Calculated properties

## tetragonal Ti₅Ni₄Pt (P4/mmm)
EAM (force field) results
remark: doubtful: it relaxed to a cell whose proportions differ from the given one's by over 8%
lowest optical phonon at the zone centre (negative if imaginary): 63.30 cm⁻¹

## tetragonal HfNi₂Si₂ (I4/mmm), ε = +1.5% along [100], all other strain components zero
LAK results
density of states within about 0.2 eV of the Fermi level: 0.489 states/eV per atom

## tetragonal CrAl₃ (I4/mmm)
r²SCAN results
transverse speed of sound in a polycrystal: 4.896 km/s
elastic Debye temperature: 654.0 K

## tetragonal Sr₂AgCuS₂F₂ (P4̄m2)
rSCAN results
hole mass (harmonic mean over directions): 1.059 m_e